Task: estimate the r²SCAN result for iron (Fe) (space group Fm-3m, cubic) (remark: doubtful).
Answer: elastic modulus C44 268.1 GPa, Poisson's ratio (Voigt–Reuss–Hill average) 0.256, longitudinal sound speed in the polycrystalline material 7.751 km s⁻¹, S-wave velocity of the polycrystalline material 4.442 km s⁻¹ and elastic Debye temperature θD 683.5 K
Experimentally, Fe (Im-3m) has a Poisson's ratio of 0.288 (300 K), a longitudinal speed of sound of 5960 m/s and a transverse speed of sound of 3.25 km/s (298 K, isotropic average from elastic moduli). Experimentally, Fe (phase not stated) has a Debye temperature of 467 K (calorimetric, approximate high-temperature limit).

Task: estimate the GGA-PBE result for Si4Ge3Sn (space group Cm).
Answer: a 13.42 Å, b 4.036 Å, lattice parameter c 7.015 Å, density 3.986 g/cm^3, mean NN distance 2.433 Å and lattice angle β of the conventional cell 100.0 deg